When the reaction RuCpEt(CO)2 → Ru(C5H5)Et(CO)* + CO (RuCpEt(CO)2 = dicarbonyl(cyclopentadienyl)(ethyl)ruthenium) at a full inhibitor layer of bis(dimethylamino)dimethylsilane (bound by SiMe2(NMe2)2 + H* → SiC4H12N* + C2H7N; 2.1 per nm²) on amorphous SiO$_2$ with 4.1×10¹⁴ OH/cm² (1.45 nm² cell, gas at 10 Pa) is calculated with transition-state theory on ωB97M-V//r2SCAN+rVV10 (remark: not checked against measurements; from a constrained structure, not a true saddle; one patch of a glass that a learned potential made; the slab has a lower form; with estimated vibrations), the log10 of net reaction events per site per second at 150 °C, disregarding competing reactions is -20.2, the log10 of net reaction events per site per second at 250 °C, disregarding competing reactions is -16.5 and the log10 of net reaction events per site per second at 350 °C, disregarding competing reactions is -14.0. We ran rev-vdW-DF2//r2SCAN+rVV10 on the reaction O-H* + Si(nPr)Cl3 → O-Si(nPr)Cl2* + HCl (Si(nPr)Cl3 = trichloro(propyl)silane) on amorphous HfO2 with 6.7 OH per nm² (1.19 nm² cell) (remark: r2SCAN+rVV10 missed its lab check on barriers; a higher saddle may lie on the way; includes a rearrangement of the surface; one patch of a glass that a learned potential made; other bonds change too; the saddle may be that of another motion) and found that its activation barrier from the adsorbed state is 0.36 eV. We ran transition-state theory on optB88-vdW//r2SCAN+rVV10 on HfCl4 adsorbed on a full inhibitor layer of butyltrihydroxysilane (bound by Si(nBu)(OH)3 → SiC4H11O3* + ½ H2; 5.1 per nm²), less one molecule per cell, on clean ruthenium (0001) surface (1.57 nm² cell, gas at 10 Pa) (remark: not checked against measurements; it binds more strongly between the inhibitors; the reference layer relaxed to a lower form; with estimated vibrations) and found that its log10 of the equilibrium fractional coverage by the intact molecule at 250 °C, ignoring reactions is -7.9. We ran transition-state theory on rev-vdW-DF2//r2SCAN+rVV10 on the reaction [C4H10O3P]* + Mo(CO)6 → [C4H10O3P]Mo(CO)5* + CO at a full inhibitor layer of butylphosphonic acid (bound by BuPO3H2 → PC4H10O3* + ½ H2; 5.6 per nm²), less one molecule per cell, on bare TiN(100) (1.78 nm² cell, gas at 10 Pa) (remark: not checked against measurements; from a constrained structure, not a true saddle; with estimated vibrations) and found that its decadic logarithm of the reaction probability per incident molecule at 250 °C is -41.5. When H2 adsorbed on a full inhibitor layer of butyl(dimethylamino)dimethylsilane (bound by SiMe2(nBu)(NMe2) → SiC8H20N* + ½ H2; 1.3 per nm²) on clean copper (111) surface (1.48 nm² cell) is calculated with transition-state theory on rev-vdW-DF2//r2SCAN+rVV10 (remark: r2SCAN+rVV10 missed its lab check on layers' densities and losses), the log10(k$_{des}$/s⁻¹) for molecular desorption at 150 °C is 12.6, the log10(k$_{des}$/s⁻¹) for molecular desorption at 250 °C is 12.7, the log10(k$_{des}$/s⁻¹) for molecular desorption at 350 °C is 12.7 and the log10(k$_{des}$/s⁻¹) for molecular desorption at 450 °C is 12.6. We ran rev-vdW-DF2//r2SCAN+rVV10 on the reaction HfI4 → HfI3* + I* at a full inhibitor layer of butanethiol (bound by BuSH → C4H9S* + ½ H2; 6.1 per nm²) on clean tungsten (110) surface (1.48 nm² cell) (remark: not checked against measurements; from a constrained structure, not a true saddle; the inhibitors move aside, over an unknown barrier) and found that its TS energy relative to separated reactants is 4.04 eV, its activation barrier from the adsorbed state is 4.45 eV and its change in transition-state energy due to the inhibitor (inhibited − uninhibited, most favorable site on each) is 8.74 eV.